{"compound": "Rh", "space_group": "Fm-3m", "system": "free-standing 1.1 nm thick (111) film, 5 atomic layers, with 8 N atoms/nm² adsorbed in an ordered layer on the top face", "method": "RPBE on rescaled r2SCAN geometries", "remark": "functionals differ widely on its moments", "largest atomic magnetic moment [μB]": 0.00}
{"compound": "4H-silicon carbide", "system": "Os incorporated on the Si sublattice, at the h site of Si, total magnetic moment 0 μ_B for q = 0 and 1 μ_B for q = -1", "method": "DD-r2SCAN", "mass-weighted displacement ΔQ between the charge states (0/-1) [amu^½ Å]": 0.55, "largest displacement of an atom between the charge states (0/-1) [Å]": 0.05}
{"compound": "Si–Ba pair (neutral atoms, isolated)", "system": "spin-polarized (unrestricted), lowest state found", "method": "scalar-relativistic MP2", "remark": "unlike r2SCAN's", "net number of unpaired spins (0.6 Å apart)": 4, "net number of unpaired spins (2.4 Å apart)": 0.00}
{"compound": "cubic scandia", "space_group": "Ia-3", "system": "Al incorporated on the Sc sublattice, charge 0, on the Sc site with 6 O at 2.12 Å, atom: Sc with 6 O at 2.11 to 2.13 Å, 4.9 Å from the defect", "method": "r²SCAN", "Bader charge of Sc (ground state) [e]": 2.08, "change in the Bader charge of Sc (from the perfect crystal) [e]": 0.00}
{"compound": "Ti/C co-substituted wurtzite AlN (8.33% of cation sites Ti, 8.33% of anion sites C)", "system": "zero external stress, random alloy modelled by one Al44Ti4C4N44 SQS", "method": "r2SCAN+rVV10", "mean Born effective charge of Al (perpendicular to c) [e]": 2.60, "mean Born effective charge of Al (along c) [e]": 2.76, "mean Born effective charge of Ti (perpendicular to c) [e]": 2.84, "mean Born effective charge of Ti (along c) [e]": 3.40, "mean Born effective charge of N (perpendicular to c) [e]": -2.63, "mean Born effective charge of N (along c) [e]": -2.78}
{"compound": "slab model of the orthorhombic Pbcn ZrO2 (001) surface (free-standing, 6 cation layers)", "system": "planes indexed using lattice constants 5.0, 5.6, 5.2 Å, after adsorption of 1 H2O on each face of the 28 Å² cell", "method": "r2SCAN+rVV10", "remark": "not checked against measurements; the Pbcn crystal isn't quite a minimum; it may have no barrier to the lower form; only metastable", "energy relative to the bulk monoclinic (P21/c) phase and free H2O at 0 K [meV per cation]": 404.0, "energy above the lowest structure found for this film [meV per cation]": 62}
{"compound": "H3PO4-mediated Si–O bond cleavage of Si(OH)F2-OH in water", "system": "microsolvated by 3 extra waters, 1 mol/L etchant, associative route", "method": "LC-ωPBE-D3(BJ)/SMD//B3LYP-D4", "remark": "this method missed its lab check", "Gibbs energy barrier at 25 °C (largest rise from the reactants or any minimum reached first) [kJ/mol]": 38.4, "log10 of the Eyring rate per bond in s⁻¹ (25 °C, 1 mol/L of etchant)": 6.1}
{"compound": "amorphous In-Ga-Zn-O (In:Ga:Zn = 2:1:1)", "system": "O atom (bonded to 3 In and 1 Zn; 3.16 Å from the defect) at interstitial H (charge -1; as a hydroxyl; nearest metals In at 2.6 Å, In at 2.7 Å, Zn at 2.8 Å, Ga at 2.8 Å and Zn at 3.2 Å)", "method": "LAK on r2SCAN geometries", "remark": "such values missed their lab check; a learned potential made the glass; it may ionize in a larger cell; metals trap two of the electrons, and in HSE06 such forms are almost never as stable as charge +1", "quadrupole coupling C_Q of ¹⁷O [MHz]": -1.22}
{"compound": "rhombohedral Sb2Te3", "space_group": "R-3m", "system": "Mg on Sb's site", "method": "r2SCAN+rVV10", "distance from the Mg atom to its nearest neighbour, Te (charge -1) [Å]": 2.93, "displacement of the Mg atom from the lattice site (charge -1) [Å]": 0.07}
{"compound": "twofold-coordinated N with a dangling bond (bonded to two Si) near the Si2N2O/Si(001) interface", "system": "0.9 Å into the amorphous Si2N2O from interface 1, total charge 0, reaction: N-H → bare N + H in a nearby bond", "method": "HSE06 + transition-state theory with a kT/h prefactor", "remark": "one path at one site in one model; the bonds that change differ from those named; not checked against measurements", "log10 of the zero-point-corrected forward rate per second (at 125 °C)": -18.2, "log10 of the zero-point-corrected forward rate per second (at 400 °C)": -5.3}
{"compound": "amorphous HfO2 on monolayer MoS2", "system": "model's 2 Hf atoms bonded to five O in the amorphous HfO2 in a stack", "method": "PBEsol on HSE06+D3(BJ) geometries", "remark": "atoms' shifts narrowly missed their lab check; one small model of the interface; the frozen core made Hf's shifts 21% too large in test molecules", "mean initial-state Hf 4f binding-energy shift (relative to the mean line inside the amorphous HfO2) [eV]": -0.28, "lowest initial-state Hf 4f binding-energy shift (relative to the mean line inside the amorphous HfO2) [eV]": -0.37, "highest initial-state Hf 4f binding-energy shift (relative to the mean line inside the amorphous HfO2) [eV]": -0.18}
{"compound": "layered hexagonal (held flat) Al0.75Sc0.25N with O on 6.25% of anion sites and compensating vacancies on 2.08% of cation sites", "system": "zero external stress, random alloy modelled by one Al35Sc12N45O3 SQS", "method": "r²SCAN", "remark": "not checked against measurements", "energy relative to the wurtzite phase [meV per formula unit]": 130.4}
{"compound": "hydroxylated bixbyite In2O3(111), with 3.4 bridging OH per nm²", "system": "reaction O-H* + Si2Cl6 → O-Si(SiCl3)Cl2* + HCl (first ligand exchange; SiCl3 = trichlorosilyl), 1.78 nm² cell", "method": "ωB97M-V//r2SCAN+rVV10", "remark": "not checked against measurements; other bonds change too", "reaction energy (from the separated reactants to the separated products) [eV]": -1.23}
{"compound": "amorphous In-Ga-Zn-O (In:Ga:Zn = 1:1:2)", "system": "Ga atom (bonded to 4 O at 1.80 to 1.91 Å), sample 4, generated by quenching, no defect introduced", "method": "HSE06 on r2SCAN geometries", "remark": "such values missed their lab check; a learned potential made the glass", "quadrupole coupling C_Q of ⁷¹Ga [MHz]": 19.3}
{"compound": "SiBr4/Si(100)-(2×1)-H (one H bonded to each dimer atom)", "system": "adsorbed without dissociation, 0.85/nm²", "method": "HSE06-D3//r2SCAN+rVV10", "remark": "not checked against measurements", "adsorption energy (negative if bound) [eV]": -0.58}
{"compound": "Si-O hydrolysis of Si(OSiH3)2(NH2)-OSiH3 (SiON cluster model) by H2O(l)", "system": "alt. to lowest path found, associative mechanism, pure H₂O, 3 additional explicit H₂O", "method": "LC-ωPBE-D3(BJ)/SMD//B3LYP-D4", "remark": "this method missed its lab check", "Gibbs energy barrier at 25 °C (largest rise from the reactants or any minimum reached first) [kJ/mol]": 81.6}
{"compound": "wurtzite AlN with Zn on 8.33% of the cation sites and Si on 8.33% of the cation sites", "system": "(0001) film at +1% biaxial strain, one quasi-random Al40Zn4Si4N48 cell", "method": "PBEsol", "remark": "not checked against measurements", "longitudinal sound speed along c at open circuit [km/s]": 10.11}
{"compound": "Ta monovacancy in a-Ni50Ta50", "system": "averaged over sites", "method": "RPBE on r2SCAN geometries", "remark": "not checked against measurements; a learned potential made the glass; only 2 sites gave a value; sites were chosen for an easy hop of the host's atom", "barrier for a neighbouring Ta atom to hop in [eV]": 0.22}
{"compound": "reaction 1.321 NbSi2(s) + NbI5(g) → 0.4643 Nb5Si3(s) + 5/4 SiI4(g)", "method": "RPBE//rev-vdW-DF2", "remark": "this method missed its lab check, putting depositions too far uphill", "electronic reaction energy [eV]": -0.25, "reaction free energy with each gas at 1 bar (200 °C) [eV]": -0.42, "reaction free energy with each gas at 1 bar (300 °C) [eV]": -0.45, "reaction free energy with each gas at 1 bar (400 °C) [eV]": -0.48}
{"compound": "Mo(CO)6/CH3CH2OH thermal ALD process for Mo on Mo(110)", "system": "doses: 10 Pa for 2 s then 100 Pa for 10 s, with 5 s purges", "method": "a mean-field microkinetic model on r2SCAN+rVV10//rev-vdW-DF2 (worse than guessing on published processes)", "remark": "this model missed its lab check; the model has no sink for the precursor's carbon, so any that stays limits growth; saturation is unsure, as dense layers rebuild the surface; no growth of Mo, with solid C favoured; that may be false, as this functional puts deposition too far uphill; not yet steady", "net Mo growth per cycle (200 °C) [atoms/nm²]": 0.094}
{"compound": "thermal ALD process for CoSi2 with Co(CH2CHCH2)(CO)3 as the first precursor and SiH3Cl as the second reactant on Si-terminated CoSi2(111)", "system": "doses: 10 Pa for 2 s then 100 Pa for 10 s, with 5 s purges", "method": "a mean-field microkinetic model on r2SCAN+rVV10//rev-vdW-DF2 (worse than guessing on published processes)", "remark": "this model missed its lab check; growth from the precursor alone may be false; the model has no sink for the precursor's carbon, so any that stays limits growth; some by-products' volatility is assumed; saturation is unsure, as dense layers rebuild the surface; no growth of CoSi2, with solid C favoured; that may be false, as this functional puts deposition too far uphill; not yet steady", "net Co growth per cycle (100 °C) [atoms/nm²]": 0.036, "net Si growth per cycle (100 °C) [atoms/nm²]": 0.036}
{"compound": "La-doped layered hexagonal Al0.67Sc0.33N (8.33% of cation sites, layers held flat)", "system": "on a wurtzite-phase (0001) template at 0% epitaxial strain, single quasirandom Al28Sc16La4N48 supercell", "method": "PBEsol", "remark": "not checked against measurements", "energy relative to the wurtzite film [meV per formula unit]": 262.2}
{"compound": "amorphous In-Ga-Zn-O (In:Ga:Zn = 1:3:2)", "system": "H atom (neighbours Zn at 1.57 Å (which has 3 O); nearest O at 2.73 and 2.95 Å) at an O vacancy holding one H (charge -1; as H on metal; the missing O was bonded to 1 In, 1 Ga and 1 Zn; nearest metals Zn at 1.8 Å, In at 2.3 Å, Ga at 2.8 Å, Zn at 3.2 Å and Ga at 3.5 Å)", "method": "HSE06 on r2SCAN geometries", "remark": "such values missed their lab check, which had only other elements; a learned potential made the glass; metals trap two of the electrons, and in HSE06 such forms are almost never as stable as charge +1; includes a lasting rearrangement of the glass", "quadrupole coupling C_Q of ²H [MHz]": 0.066, "field-gradient asymmetry η": 0.11}
{"compound": "ZnF2(110) slab", "system": "reaction ZnCl* + F* → Zn vacancy + ZnFCl(g) at a top Zn atom (originally bonded to 5 F), surface area of 1.65 nm² per cell", "method": "r2SCAN+rVV10", "remark": "not checked against measurements", "desorption energy of the etch product [eV]": 3.61}